Simulation summary

r2SCAN meta-GGA predicts that trigonal ZrHfC [P3m1, No. 156] has a resistivity × MFP, worst axis of 30.1 ×10⁻¹⁶ Ω m².

r2SCAN meta-GGA gives orthorhombic Ga3Zn2Zr [Cmmm, No. 65] a resistivity × MFP, worst axis of 20.8 ×10⁻¹⁶ Ω m².

r2SCAN+U+rVV10 gives trigonal Mn2RbCs3Cl9 [P-3m1, No. 164] a resistivity × MFP, worst axis of 527 ×10⁻¹⁶ Ω m² and a current spin polarization of 100 %.

r2SCAN meta-GGA predicts that tetragonal GaMg2Ca [P4/nmm, No. 129] has a resistivity × MFP, worst axis of 114 ×10⁻¹⁶ Ω m².

r2SCAN meta-GGA predicts that tetragonal NiMo2 [I4/mmm, No. 139] has a resistivity × MFP, worst axis of 11.4 ×10⁻¹⁶ Ω m².

r2SCAN meta-GGA gives orthorhombic IrRh4Ni [Cmc2_1, No. 36] a resistivity × MFP, worst axis of 10.5 ×10⁻¹⁶ Ω m² and a current spin polarization of -7 %.

r2SCAN meta-GGA predicts that monoclinic Ag9Mg3Sr [C2/m, No. 12] has a resistivity × MFP, worst axis of 14.4 ×10⁻¹⁶ Ω m².

r2SCAN meta-GGA predicts that tetragonal Co5Hf4Sc [P4/mmm, No. 123] has a resistivity × MFP, worst axis of 19.6 ×10⁻¹⁶ Ω m² and a current spin polarization of 73 %.